Computed values

| crystal | space group | system | theory | remark | result | experimental value |
|---|---|---|---|---|---|---|
| freestanding (010)-oriented monoclinic ZrO$_2$ (P21/c) thin film with a thickness of 6 cation layers | - | 2 N substituted for 3 O, 1× per 27 Å² surface cell on each side | PBEsol on r2SCAN+rVV10 geometries | not checked against measurements | γ$_{surf}$ (mean of both faces, relative to the crystal and free NH3 and H2O at 0 K) 4.43 J/m2; energy with respect to the bulk monoclinic (P21/c) phase and isolated NH$_3$ and H$_2$O molecules at 0 K 1235.8 meV per cation; ΔE per 3 O → 2 N substitution (vs. bare film, NH$_3$ in, H$_2$O out, negative if favorable) 5.188 eV | - |
| Ni | Fm-3m, #225 | (5 -1 1) free surface, miscut from (100), without reconstruction | r2SCAN+rVV10 on rescaled PBEsol geometries | not checked against measurements | γ$_{surf}$ 2.92 J/m2 | - |
| freestanding (101)-oriented tetragonal Hf$_{0.5}$Zr$_{0.5}$O$_2$ (P42/nmc) thin film with a thickness of 5 cation layers | - | 5 H$_2$O adsorbed on each side of the slab per 45 Å² cell, Hf and Zr on alternating planes, indexed to a 3.6 × 3.6 × 5.2 Å bulk cell | r2SCAN on r2SCAN+rVV10 geometries | the same calculation in r2SCAN+rVV10 missed its lab check; it may have no barrier to the lower form; only metastable | γ$_{surf}$ (mean of both faces, relative to the crystal and free H2O at 0 K) -0.56 J/m2 | - |
| a free-standing (11-20) film of 6 cation layers cut from α (corundum, R-3c) Al2O3 | - | indexed on a 4.8 × 4.8 × 13.0 Å cell, with 1 × (3 O replaced by 2 N) on each face per 36 Å² cell | r2SCAN+rVV10 | not checked against measurements | γ$_{surf}$ (mean of both faces, relative to the crystal and free NH3 and H2O at 0 K) 4.89 J/m2; energy above bulk α (corundum, R-3c) plus free NH$_3$ and H$_2$O at 0 K 903.9 meV per cation; ΔE per 3 O → 2 N substitution (vs. bare film, NH$_3$ in, H$_2$O out, negative if favorable) 5.227 eV; abs(E$_{vac}$(top face) − E$_{vac}$(bottom face)) 0.00 eV; ionisation potential shift relative to the clean slab (measured from the bulk valence band maximum, averaged over the two faces) -1.19 eV | - |
| freestanding corundum-type Ga$_2$O$_3$ (α phase, R-3c) nanosheet with (10-10) faces and a thickness of 10 cation layers | - | indexing cell: 5.0 × 5.0 × 13.4 Å, adsorbates: none | LDA on r2SCAN+rVV10 geometries | not checked against measurements | γ$_{surf}$ (mean of both faces) 1.86 J/m2; formation energy relative to bulk β (C2/m) 383.3 meV per cation; parent-phase energy relative to β (C2/m) -6.1 meV per cation; abs(E$_{vac}$(top face) − E$_{vac}$(bottom face)) 0.00 eV | - |
| titanium nitride (TiN) | Fm-3m, #225 | (375) facet, unreconstructed step, vicinal (111) with Ti-terminated terraces, second-lowest-energy edge in PBEsol at midway chemical potentials, least-coordinated atom Ti (2 neighbours), stoichiometric | RPBE on rescaled PBEsol geometries | not checked against measurements | γ$_{surf}$ (chemical potentials midway between the pure elements' limits) 3.17 J/m2 | - |
| a free-standing (010) film of 6 cation layers cut from brookite (Pbca) TiO2 | - | indexed on a 9.2 × 5.4 × 5.1 Å cell, with 5 H2O taken up on each face per 47 Å² cell | PBEsol on r2SCAN+rVV10 geometries | the same calculation in r2SCAN+rVV10 missed its lab check | γ$_{surf}$ (mean of both faces, relative to the crystal and free H2O at 0 K) -0.67 J/m2; integral adsorption energy per H$_2$O, starting from the uncovered film (negative for exothermic uptake) -0.947 eV | - |
| substrate-free HfO$_2$ film 6 cation layers thick, cut parallel to the (010) plane of the antipolar Pbca crystal | - | indexing cell 10.0 Å × 5.2 Å × 5.0 Å, HF uptake of 2 per 50 Å² per side | one-shot HSE06 on r2SCAN+rVV10 orbitals and geometries | not checked against measurements | γ$_{surf}$ (mean of both faces, relative to the crystal and free HF at 0 K) 0.13 J/m2; E$_{rel}$ w.r.t. monoclinic P21/c bulk and HF(g) at 0 K 90.7 meV per cation; total energy of the corresponding bulk phase relative to the bulk m-phase (P21/c) 56.9 meV per cation | - |
| a free-standing (0001) film of 7 cation layers cut from wurtzite (P63mc) GaN | - | 2×2 cell, with 3 × (OH⁻ added on the positive face and H⁺ added on the negative face) per 35 Å² cell | LDA on r2SCAN+rVV10 geometries | not checked against measurements | γ$_{surf}$ (mean of both faces, relative to the crystal and free H2O at 0 K) 0.16 J/m2; E − E(bulk P63mc wurtzite + free H$_2$O) at 0 K 25.1 meV per cation; E$_{ads}$ per charge pair put on the faces of the bare film by taking up H$_2$O (negative if favourable) -4.508 eV | - |
| free-standing (110) film of zinc blende ZnO (F-43m) that is 10 cation layers thick | - | hkl for a 4.5 × 4.5 × 4.5 Å cell, 2×2 in-plane cell, +6 H$_2$O per face per 58 Å² | r2SCAN+rVV10 | this method missed its lab check | γ$_{surf}$ (mean of both faces, relative to the crystal and free H2O at 0 K) -0.70 J/m2; integral adsorption energy per H$_2$O, starting from the uncovered film (negative for exothermic uptake) -1.242 eV | - |
| Co | Fm-3m | (111) surface, unreconstructed | LDA on rescaled PBEsol geometries | not checked against measurements | γ$_{surf}$ 2.68 J/m2 | Co (Fm-3m): mean surface energy = 2.282 J/m² (high temperature, near melting point) |
| a free-standing (100) film of 6 cation layers cut from cubic (fluorite, Fm-3m) CeO2 | - | with 1 HF taken up on each face per 29 Å² cell | HSE06 on r2SCAN+rVV10 geometries | not checked against measurements | γ$_{surf}$ (mean of both faces, relative to the crystal and free HF at 0 K) 0.43 J/m2; energy with respect to fluorite-type bulk (Fm-3m) and isolated HF molecules at 0 K 131.8 meV per cation; integral adsorption energy per HF, starting from the uncovered film (negative for exothermic uptake) -2.026 eV | - |
| a free-standing (100) film of 6 cation layers cut from α-PbO2-type (Pbcn) GeO2 | - | indexed on a 4.3 × 5.3 × 4.8 Å cell, with 1 H2O taken up on each face per 25 Å² cell | LDA on r2SCAN+rVV10 geometries | the same calculation in r2SCAN+rVV10 missed its lab check | γ$_{surf}$ (mean of both faces, relative to the crystal and free H2O at 0 K) 0.39 J/m2; integral adsorption energy per H$_2$O, starting from the uncovered film (negative for exothermic uptake) -2.424 eV | - |
| W | Im-3m | (311) surface, unreconstructed, vicinal to (211) | LDA on rescaled PBEsol geometries | not checked against measurements | γ$_{surf}$ 4.11 J/m2 | W (Im-3m): mean surface energy = 2.9 J/m² (crystal-vapour) |
| Pbcn SnO$_2$ (110) slab model (α-PbO$_2$ prototype, 2 cation layers, no substrate) | - | indexing cell: 4.7 × 5.7 × 5.2 Å, adsorbates: none | r2SCAN on r2SCAN+rVV10 geometries | not checked against measurements | γ$_{surf}$ (mean of both faces) 1.43 J/m2; relative energy E$_{rel}$ (bulk P42/mnm rutile = 0) 915.9 meV per cation; energy of the parent bulk crystal relative to bulk rutile (P42/mnm) 50.4 meV per cation; abs(E$_{vac}$(top face) − E$_{vac}$(bottom face)) 0.00 eV | - |
| unsupported (01-11)-oriented slab of 6 cation layers from the P-3m1 hexagonal polymorph of La$_2$O$_3$ | - | planes indexed in a 3.9 × 3.9 × 6.1 Å lattice, strained by +2% along both in-plane axes, bare surfaces | one-shot HSE06 on r2SCAN+rVV10 orbitals and geometries | not checked against measurements | γ$_{surf}$ (mean of both faces, relative to the equally strained crystal) 0.71 J/m2; energy relative to the bulk hexagonal (P-3m1) phase without strain 216.0 meV per cation; energy of the equally strained crystal that it was cut from relative to the bulk hexagonal (P-3m1) phase without strain 5.7 meV per cation | - |